Computed values

According to r2SCAN+rVV10, triclinic C₁₈H₂₄N₄O₈S₂ [P1̄] has a C24 of 4.3 GPa, a C25 of -3.2 GPa, a C26 of -0.9 GPa, a C34 of 2.4 GPa, a C35 of -6.3 GPa and a C36 of -7.2 GPa.

At the r²SCAN level, tetragonal Sc₅CuIn₄ [P4/mmm] shows a C11 of 106 GPa, a C12 of 59.6 GPa, a C13 of 61.7 GPa, a C33 of 103 GPa, a C44 of 62.2 GPa and a C66 of 52.4 GPa.

At the r2SCAN+rVV10 level, tetragonal Sr₂Sb [I4/mmm] shows a density of states at the Fermi energy of 0.27 per eV per atom.

At the r²SCAN level, rhombohedral Sc₂AsTe [R3m] shows an unscreened free-electron (Drude) plasma energy of 2.88 eV, a minimum unscreened plasma energy over polarizations of 1.37 eV, a lowest plasmon frequency of 0.81 eV, a threshold photon energy ħω_ib for interband absorption of 0.83 eV, an above-plasmon transparency window width of 0.02 eV and an αs (opaque sample) of 60 %.

At the r2SCAN+rVV10 level, SrCa2PbBr8 [P2/m] shows an E_f of -2.0 eV atom⁻¹.

According to r²SCAN, orthorhombic La₄As₃O₄ [Amm2] has a per-atom electron population of the occupied As(4p) states of 3.6, a DOS-weighted average of E − EF over occupied As 4p states of -2.05 eV, a per-atom electron population of the occupied O(2p) states of 4.7 and a DOS-weighted average of E − EF over occupied O 2p states of -3.53 eV.

At the r²SCAN level, cubic PuSn₃ [Pm3̄m] shows a net spin moment of 0.0 Bohr magnetons per atom.

According to r²SCAN, rhombohedral Hf₃Zr₄TaN₈ [R3̄m] has a DOS(EF) (with SOC) of 0.33 per eV per atom and an atomization energy per atom with SOC of 7.19 eV atom⁻¹.